Compound & Symmetry & System & Method & Remark & E_surf [J/m^2] \\
\hline
Al₂Ru₅Ta₂Ti(101) surface & #123 & 12.1 Å thick film & r²SCAN+rVV10 & doubtful: it includes the strain energy of another functional's geometry & 3.43 \\
YRh2As2 & P4/nmm & (100) surface, 4.2 Å film & r²SCAN+SOC & doubtful: it includes the strain energy of another functional's geometry & 1.06 \\
AlCuSeTe(010) surface & #9 & 4.1 Å thick film & HSE06 hybrid DFT & - & 0.30 \\
AgZn₄(001) surface & #12 & 11.6 Å thick film & r²SCAN+D4 & - & 1.13 \\
MnNiSe2 & P-3m1 & (10-10) surface, 6.3 Å film & PET-OMat-S (machine-learned potential) & - & 0.40 \\
Hf₃In₃Pd₂(10-10) surface & #189 & 6.4 Å thick film & DFT (PBEsol) & - & 1.89 \\
AlZr₄(110) surface & #87 & 14.9 Å thick film & DFT-LDA & doubtful: it includes the strain energy of another functional's geometry & 2.31 \\
IrLaSn₃(100) surface & #107 & 9.5 Å thick film & HSE06 hybrid DFT & doubtful: it includes the strain energy of another functional's geometry & 0.83 \\
Mg₅Zr₄(101) surface & #139 & 7.6 Å thick film & EAM (force field) & - & 1.29 \\
TeO2 & Fdd2 & (100) surface, 9.7 Å film & r²SCAN+rVV10 & - & 0.86 \\
LaPSZn(11-20) surface & #166 & 8.6 Å thick film & HSE06 hybrid DFT & - & 0.51 \\
AgMgSn₂Sr(100) surface & #119 & 11.5 Å thick film & BEEF-vdW & doubtful: it includes the strain energy of another functional's geometry & 0.74 \\
cotunnite hafnium oxide(010) surface & - & 8.2 Å thick film & DFT (PBEsol) & - & 1.48 \\
Ba4N2HBr & R-3m & (11-20) surface, 4.0 Å film & r2SCAN meta-GGA & - & 0.29 \\
Al₂LaRh(001) surface & #63 & 10.9 Å thick film & DFT (PBEsol) & - & 1.52 \\
Al₅Co₂(11-20) surface & #166 & 6.9 Å thick film & EAM (force field) & - & 1.27 \\